Computed values

Calculations on In6MoO12 (R-3) with PBEsol+DMFT yield a largest screened d-shell local moment in the paramagnetic phase of 0.000 μ_B and a maximum equal-time d-shell moment of 1.550 μ_B.

Calculations on FeCo4Mn (P6/mmm) with PBEsol+DMFT yield a largest screened d-shell local moment in the paramagnetic phase of 1.987 μ_B, a maximum equal-time d-shell moment of 2.796 μ_B and an effective mass enhancement of 2.379.

Calculations on Ru4Pd4Ni (I4/mmm) with PBEsol+DMFT yield a largest screened d-shell local moment in the paramagnetic phase of 0.284 μ_B, a maximum equal-time d-shell moment of 1.617 μ_B and an effective mass enhancement of 1.392.

Calculations on WMo2TaO8 (P2/m) (+1.12% shear strain between [100] and [001]) with PBEsol+DMFT yield a largest screened d-shell local moment in the paramagnetic phase of 0.565 μ_B, a maximum equal-time d-shell moment of 1.767 μ_B and an effective mass enhancement of 1.494.

Calculations on LuCr4Cu3O12 (Im-3) with PBEsol+DMFT yield a largest screened d-shell local moment in the paramagnetic phase of 2.229 μ_B and a maximum equal-time d-shell moment of 2.595 μ_B.

With PBEsol+DMFT, we obtain for Fe3Au5CoNi (Pm) a largest screened d-shell local moment in the paramagnetic phase of 2.670 μ_B and a maximum equal-time d-shell moment of 2.809 μ_B.

With PBEsol+DMFT, we obtain for CoPtNiSi3 (Pmm2) (uniaxial [100] strain of -1.2%) a largest screened d-shell local moment in the paramagnetic phase of 0.108 μ_B, a maximum equal-time d-shell moment of 1.316 μ_B and an effective mass enhancement of 1.131.

With PBEsol+DMFT, we obtain for CoNi4Fe3 (I4/mmm) a largest screened d-shell local moment in the paramagnetic phase of 2.277 μ_B and a maximum equal-time d-shell moment of 2.595 μ_B.

Calculations on CrRePt6 (P4/mmm) with PBEsol+DMFT yield a largest screened d-shell local moment in the paramagnetic phase of 4.083 μ_B and a maximum equal-time d-shell moment of 4.207 μ_B.

With PBEsol+DMFT, we obtain for La3Ru2Si3 (C2/m) a largest screened d-shell local moment in the paramagnetic phase of 0.058 μ_B, a maximum equal-time d-shell moment of 1.447 μ_B and an effective mass enhancement of 1.044.

With PBEsol+DMFT, we obtain for SnVMoS6 (P3m1) (at 2 GPa) a largest screened d-shell local moment in the paramagnetic phase of 0.701 μ_B, a maximum equal-time d-shell moment of 1.886 μ_B and an effective mass enhancement of 1.561.

With PBEsol+DMFT, we obtain for ZnTi2Te4 (C2/m) a largest screened d-shell local moment in the paramagnetic phase of 0.503 μ_B, a maximum equal-time d-shell moment of 1.672 μ_B and an effective mass enhancement of 1.475.